Q: What does PBEsol give for BiAl2Ga2As3 (space group Fmm2)?
A: The average distance from As to its 4 nearest neighbors is 2.484 Å.

Q: What does PBEsol give for FeMoSi2 (space group P21)?
A: The average volume per atom is 13 Å3/atom.